amorphous In-Ga-Zn oxide (In:Ga:Zn = 5:1:6), In atom (bonded to 5 O; 2.61 Å from the defect) at an O vacancy holding one H (charge -1; as H on metal; the missing O was bonded to 2 In and 2 Zn; nearest metals In at 1.6 Å, In at 1.9 Å, In at 2.5 Å, Zn at 2.5 Å and Zn at 2.8 Å)
functional: HSE06 on r2SCAN geometries
remark: such values missed their lab check, which had only other elements; a learned potential made the glass; it may ionize in a larger cell; metals trap two of the electrons, and in HSE06 such forms are almost never as stable as charge +1; includes a lasting rearrangement of the glass
quadrupole coupling C_Q of ¹¹⁵In: -171 MHz

cubic Cu (space group Fm-3m), suspended (110)-oriented film, 1.14 nm in thickness,, 9 ML thick
functional: DFT (r2SCAN)
remark: not checked against measurements
excess energy over the bulk crystal (0 K): 0.224 eV/atom
excess energy per nominal surface area (0 K): 1.79 J/m²

hydroxylated α-cristobalite SiO2(101) with 4.9 single silanols per nm², etch step (*O)SiF3 + HF(g) → *OH + SiF4(g) (HF breaking the last Si-O back bond; once the site has reacted with 2 HF), 1.63 nm² surface cell
functional: r2SCAN+rVV10
length of the new O-H bond in the product: 0.98 Å

water molecule taken up intact or as two OH groups by an amorphous oxide of indium, gallium and zinc in the atomic ratio 5:1:3, at a site beside a void where it rests at charge 0 as two hydroxyls, with O bonded to Zn at 2.06 Å, In at 2.23 Å, In at 2.24 Å, and O bonded to Zn at 2.08 Å, In at 2.15 Å, In at 2.51 Å, Fermi level at the conduction band minimum, against water vapour
functional: DD-PBE0
remark: a learned potential made the glass; not checked against measurements, and a related check on crystals missed; without dispersion; one site in one model
formation energy (charge 0): -0.78 eV

free-standing (101) slab of polar orthorhombic (Pca21) ZrO2 with 8 cation layers, polar c axis, 1×2 supercell, 3 F⁻ adsorbed on the positive surface and as many O replaced by F on the negative surface per 74 Å² cell
functional: r2SCAN+rVV10
remark: the same calculation in HSE06 missed its lab check; the k-mesh can miss a band edge
ionisation energy (from the bulk band edge, polarization's positive face): 7.77 eV
ionisation energy (from the bulk band edge, polarization's negative face): 6.58 eV

rhombohedral Li1 Nb1 O3 (space group R3c), structure type LiNbO3, shear plane (0001), shear direction [2-1-10], other σij = 0
functional: RPBE
true shear stress (at 12.2% shear strain): 2.51 GPa
true shear stress (at 14% shear strain): 2.27 GPa

amorphous CaMgSi2O6, reaction Mg-O + H2O → Mg-OH + H-O of one molecule with one Mg-O bond, at one 1.97 Å bond picked as typical, with the attacked Mg bonded to 6 O, and the leaving O to 1 Si, 1 Mg and 1 Ca at angles of 101° and 129° to the bond, in the product
functional: r2SCAN+rVV10
remark: a learned potential made the glass; other bonds change too; the attacked bond doesn't fully break
distance from the attacked Mg to the leaving O: 2.11 Å
distance from the attacked Mg to the molecule's O: 1.95 Å
distance from the molecule's O to the transferred H: 2.69 Å
distance from the leaving O to the transferred H: 0.99 Å

Rh(111) clean surface, reaction GaMe3 → GaMe2* + Me* (dissociative adsorption), 0.99 nm² surface cell
functional: r2SCAN+rVV10
remark: other bonds change too; r2SCAN+rVV10's magnetism here may be an artefact
zero-point correction to the reaction energy (from the separated reactants to the product): -0.02 eV

wurtzite BeO, hydrogen interstitial defect, 1×10²⁰ cm⁻³ of defects in the +1 charge state, neglecting phonon-carrier scattering
functional: PBEsol (partly with r2SCAN force constants) + T-matrix and Boltzmann transport
remark: the same calculation in r2SCAN missed its lab check on dopants that give free carriers; the defect's scattering is probably a little low; rough, as an atom is too loosely held to be harmonic
mean phonon-defect scattering rate from the force-constant change alone (3 THz): 59 ns⁻¹
mean phonon-defect scattering rate from the force-constant change alone (4 THz): 450 ns⁻¹
mean phonon-defect scattering rate from the force-constant change alone (6 THz): 140 ns⁻¹
mean phonon-defect scattering rate from the force-constant change alone (8 THz): 69 ns⁻¹
mean phonon-defect scattering rate from the force-constant change alone (12 THz): 83 ns⁻¹
mean phonon-defect scattering rate from the force-constant change alone (16 THz): 130 ns⁻¹

cubic W (space group Im-3m), H atoms randomly occupying interstitial sites, 6.0 defects per 100 lattice sites
functional: DFT-PBEsol
shortest distance from H to the nearest H: 2.86 Å
shortest distance from H to the nearest W: 1.81 Å
shortest distance from W to the nearest W: 2.64 Å

interstitial O in amorphous InGaZnO4 (cooled at 3 K/ps), at a site where it rests at charge 0 as a peroxide ion, with O bonded to Ga at 1.89 Å, Zn at 2.01 Å, Ga at 2.27 Å, and O bonded to Ga at 1.96 Å, Zn at 2.26 Å, Fermi level at the conduction band minimum, against ½O2
functional: DFT (r2SCAN)
remark: a learned potential made the glass; not checked against measurements, and a related check on crystals missed; a single hole may be bound too weakly; one site in one model
formation energy (charge -1): 0.10 eV

the gas-phase dissociative ionization e⁻ + PH(OH) → PH⁺ + OH + 2 e⁻
functional: ωB97M-V//ωB97X-D3(BJ)
remark: not checked against measurements
thermochemical threshold energy at 0 K: 13.83 eV